Calculated properties

| Crystal | Space group | System | Method | Remark | Surface formation energy [J/m2] |
|---|---|---|---|---|---|
| SbAs3Te6 | Cm | (40-1) surface | r²SCAN+D4 | - | 0.24 |
| KAuTe | P63/mmc | (11-20) surface | r²SCAN+rVV10 | - | 0.40 |
| BaBiO(BO3) | Pnma | (001) surface | r²SCAN+rVV10 | - | 0.57 |
| CaZnTeS | P3m1 | (0001) surface | DFT (r2SCAN) | may be polar | 0.48 |
| cristobalite-like germanium diselenide | I-42d | (100) surface | r²SCAN+rVV10 | - | 0.49 |
| Sc2Cu5Ga3 | Cmc21 | (110) surface | DFT (r2SCAN) | - | 1.53 |
| C40 NbSi2 | P6222 | (11-20) surface | DFT (r2SCAN) | - | 2.18 |
| UAl | Cmcm | (111) surface | DFT (r2SCAN) | - | 1.36 |
| TlSn3Te4 | Cmmm | (100) surface | r²SCAN+rVV10 | - | 0.36 |
| Y3U2Ru4 | I4/mmm | (109) surface | DFT (r2SCAN) | - | 1.54 |
| ZrNbFe4 | F-43m | (210) surface | DFT (r2SCAN) | - | 2.63 |
| TlZnGaO4 | R3m | (10-14) surface | DFT (r2SCAN) | - | 1.01 |
| Zr2CAs | P63/mmc | (10-10) surface | DFT (PBEsol) | - | 1.55 |
| In2Ge2O7 | C2/m | (10-1) surface | DFT (r2SCAN) | - | 1.16 |
| Nb3W2Mo4 | P-3m1 | (01-13) surface | DFT (r2SCAN) | - | 2.95 |
| HfF4 | C2/c | (10-1) surface | DFT (r2SCAN) | - | 0.58 |